Compound & Symmetry & Case & Functional & Remark & Result \\
\hline
ScInHfS$_{5}$ & R-3m & - & r2SCAN+rVV10 & - & enthalpy of formation -1.5 eV/atom \\
BaMgSbBr & P4/nmm & - & r2SCAN & - & net spin moment 0.0 μB/atom \\
NaAsN$_{2}$ & I-42d & - & HSE06 & - & calculated E$_{g}$ 4.4 eV \\
CsSr4YAs4 & Pmn21 & - & r2SCAN & - & calculated minimum direct energy gap 1.15 eV \\
SrInRuO5 & C2/c & - & r2SCAN+rVV10 & - & net spin moment 0.0 μB/atom \\
RbNaHfTeO$_{6}$ (311) & F-43m & - & r2SCAN+rVV10 & - & surface energy σ 1.4 J m-2 \\
In12P10S3 & Cmc21 & - & AMSET (on r2SCAN's bands) & - & electron drift mobility in the PV cell 834.2 cm²/Vs; hole drift mobility in the PV cell 51.1 cm²/Vs \\
LaCoNi$_{4}$ (100) & Cmmm & - & r2SCAN & - & surface energy σ 1.8 J m-2 \\
GeMo2N4 & Pmn21 & - & r2SCAN & - & net spin moment 0.0 μB/atom \\
Nd$_{2}$PdPb & P2$_{1}$/c & - & r2SCAN & - & enthalpy of formation -0.8 eV/atom \\
Au$_{5}$Ge$_{2}$As$_{3}$ & P-1 & - & r2SCAN+rVV10 & - & E$_{compound}$ − E$_{competing}$ phases 23 meV per atom; cohesive energy (E$_{coh}$) 3.68 eV/atom; density of states at the Fermi energy 0.20 per eV per atom \\
Co$_{2}$Sb$_{2}$O$_{5}$ & P1 & - & r2SCAN+U+rVV10 & - & atomic volume 16 A^3/atom \\
RbAg(NO$_{3}$)F & Pnn2 & - & r2SCAN & - & enthalpy of formation -1.1 eV/atom \\
VMn$_{3}$ & Immm & - & OFR2 & - & highest magnetic moment on any atom 1.05 μB; μ_0M_s 0.47 T; magnitude of the spin polarisation of the Fermi-level density of states 38 % \\
ReIr (001) & Pmma & - & r2SCAN & - & WF 5.1 eV \\
MgCoNi (211) & Imma & - & r2SCAN & - & WF 4.1 eV \\
Ti$_{5}$Sn$_{2}$Si & I4/mcm & - & r2SCAN & - & bulk elastic modulus 121 GPa \\
double perovskite Sr$_{2}$CrOsO$_{6}$ & R-3 & - & r2SCAN+U & - & theoretical density 7.16 g cm⁻³; E$_{compound}$ − E$_{competing}$ phases -75 meV per atom \\
LaF & P-3m1 & - & r2SCAN & the magnetic order is undecided & highest magnetic moment on any atom 0.40 μB; μ_0M_s 0.03 T; magnitude of the spin polarisation of the Fermi-level density of states 2 % \\
ZrNb3Fe8 & P-4m2 & (100) surface & r2SCAN & - & surface energy σ 2.6 J m-2 \\
Al$_{2}$B$_{5}$ & P2$_{1}$/m & - & r2SCAN & - & atomic volume 9 A^3/atom \\
CuCd$_{3}$O$_{4}$ & Pmma & - & r2SCAN+U & - & enthalpy of formation -1.2 eV/atom \\
C$_{20}$H$_{2}$O$_{10}$N$_{20}$Se$_{18}$ & P-1 & - & HSE06+D3 & - & atomic volume 16 A^3/atom \\
K4Fe3GaO8 & P21/c & - & r2SCAN+U & the magnetic order is undecided & net spin moment 0.0 μB/atom \\